Crystal & Space group & Functional & Remark & Ratio of bulk modulus to shear modulus & Longitudinal wave velocity [km/s] & Shear wave velocity [km/s] & Average sound speed v$_{avg}$ [km/s] & θ$_{Debye}$ [K] & κ$_{min}$ [W/mK] \\
\hline
Ti$_3$NiC & Cmcm & r2SCAN & metallic, and in good metals electrons carry most of the heat & 1.97 & 7.36 & 4.05 & 4.51 & 569 & 1.5 \\
HfTi$_3$C$_2$Se$_2$ & P3m1 & r2SCAN & metallic, and in good metals electrons carry most of the heat & 1.34 & 6.72 & 4.11 & 4.53 & 559 & 1.4 \\
Nb2Mn3Ir & P63/mmc & r2SCAN & metallic, and in good metals electrons carry most of the heat & 1.57 & 5.48 & 3.22 & 3.57 & 432 & 1.1 \\
TaNb$_2$Au$_2$ & I4/mmm & r2SCAN & metallic, and in good metals electrons carry most of the heat & 2.93 & 4.44 & 2.15 & 2.42 & 276 & 0.72 \\
Co$_2$Ru$_2$Ir$_5$ & P-1 & r2SCAN & metallic, and in good metals electrons carry most of the heat & 1.66 & 5.66 & 3.27 & 3.63 & 455 & 1.2 \\
Hf$_3$Rh$_4$Al$_8$ & Fm-3m & r2SCAN & metallic, and in good metals electrons carry most of the heat & 1.66 & 5.99 & 3.46 & 3.84 & 458 & 1.2 \\
RhIr$_3$Al$_4$ & I4/mmm & r2SCAN & metallic, and in good metals electrons carry most of the heat & 2.07 & 5.71 & 3.09 & 3.45 & 433 & 1.2 \\
CuAlGeSe$_4$ & I-4 & r2SCAN & - & 1.61 & 4.13 & 2.41 & 2.67 & 278 & 0.61 \\